First-principles data

The boron interstitial (B_i) in Zr6N5 (C2/m) was studied in DFT (r2SCAN), where its binding energy (BE) of one additional B atom equals 1.09 eV, its ΔV_rel(B_i) equals 4.6 Å^3 and its change in total magnetic moment of the cell on adding one B atom equals 0.00 Bohr magnetons.
The boron interstitial (B_i) in Ta5Rh (C2/m) was studied in DFT (r2SCAN), where its binding energy (BE) of one additional B atom equals -0.08 eV, its ΔV_rel(B_i) equals 10.0 Å^3 and its change in total magnetic moment of the cell on adding one B atom equals 0.00 Bohr magnetons.